Calculated properties

Q: What does EAM (force field) give for the (11-20) surface of CoAg2Cu [R3m] (8.1 Å film)?
A: The surface energy per unit area is 1.23 J m⁻².